Computed values

MgHg2STeSe (Cm); MACE-MPA-0 (machine-learned potential); volume 30.3 Å3/atom